compound  space group  method  result
tetragonal RhPdAl  I4mm, tetragonal  r2SCAN  imaginary part of the dielectric constant due to interband transitions at 0.5 eV 32; imaginary part of the dielectric constant due to interband transitions at 0.75 eV 30; imaginary part of the dielectric constant due to interband transitions at 1 eV 29; imaginary part of the dielectric constant due to interband transitions at 1.25 eV 28; imaginary part of the dielectric constant due to interband transitions at 1.5 eV 23; imaginary part of the dielectric constant due to interband transitions at 2 eV 18
ZrCu4Zn4  I4/mmm  r2SCAN  L* (CIELAB colour) 83; a* (CIELAB colour) -1; b* coordinate in CIELAB colour space 4; CIE 1976 a,b chroma 4
orthorhombic K2LiCdBr5  Cmc21, orthorhombic  HSE06  theoretical E_g 4.20 eV
rhombohedral Rb3Np3ZrS8  R-3m, rhombohedral  r²SCAN+rVV10  d_NN(Zr–S) 2.61 Å; d_NN(Np–S) 2.79 Å; d_NN(Rb–S) 3.31 Å
orthorhombic C14H8Br2O2  P21212, orthorhombic  r²SCAN+rVV10  d_NN(C–H) 1.08 Å; d_NN(C–O) 1.22 Å; shortest C–C distance 1.38 Å; d_NN(C–Br) 1.90 Å
orthorhombic MgIn2Ga4  Cmmm, orthorhombic  r2SCAN  shortest Ga–Ga distance 2.86 Å; d_NN(Mg–Ga) 2.88 Å; d_NN(In–Ga) 3.06 Å
Y2Ir3ZnGa4  P-4m2  r2SCAN  density of states at the Fermi level with spin-orbit coupling 0.46 per eV per atom
trigonal Ra3Ga3NbSi2O14  P321, trigonal  r2SCAN  number of electrons in occupied 4s states per Ga atom 0.5; mean energy of the filled gallium 4s states measured from the valence band edge -5.74 eV; number of electrons in occupied 4p states per Ga atom 0.8; mean energy of the filled gallium 4p states measured from the valence band edge -3.44 eV; number of electrons in occupied 4d states per Nb atom 2.5; mean energy of the filled niobium 4d states measured from the valence band edge -3.14 eV